Simulation summary

Q: What does r²SCAN+rVV10 give for the band of the antisymmetric C-H stretch of CH3 bonded to N (the higher in wavenumber of 2 such; 6 modes per cell) at the reacting site after the step Zr-O-H* + Hf(NMe2)4 → Zr-O-Hf(NMe2)3* + HNMe2 (earlier: ZrCl4 binds at O-H and loses Cl as HCl, then H2O replaces the grafted group's Cl with OH, releasing HCl (three times)) on SiO$_{2}$(101) (α-cristobalite, 4.9 single silanols/nm²) (cell covering 1.6 square nanometres) (remark: not checked against measurements; the product may have lower forms)?
A: The infrared intensity (per cell, field normal to the surface) is 26 km/mol.